compound & space group & system & method & result \\
\hline
Al8SrBa3O16 & P312 & - & r2SCAN & formation energy -3.31 eV per atom \\
BeK2Cs2P2 & R-3m & - & r2SCAN+rVV10 & net magnetic moment 0.00 μB per atom \\
Ni2Re2Ta3C3 & I4/mmm & - & r2SCAN & density 15.03 g/cm³; cohesive energy 7.46 eV/atom; states at Fermi level 0.39 per eV per atom \\
Gd2Mg3Ru & P4/mmm & transition: Néel & r2SCAN disordered spins, mean field & mean-field Néel temperature from disordered spins 78 K \\
In8SrNa & P4/mmm & - & r2SCAN & net magnetic moment 0.00 μB per atom \\
ScCoN & P4/nmm & - & r2SCAN & largest atomic moment 2.11 μB; magnetisation 0.00 T; size of the spin polarisation at Fermi level 0.0 %; lead of parallel spins over the best other order -6.4 meV per magnetic atom \\
Ru3Mn3BAs2 & P-62m & - & r2SCAN & volume 13.2 Å³ per atom \\
In4Ir & P4/mmm & - & r2SCAN & volume 24.5 Å³ per atom \\